We ran DFT (r2SCAN) on rhombohedral ordered Zr1.5Ti0.5FeAl3 [R3m] (remark: doubtful) and found that its ΔE_f is -0.47 eV per atom.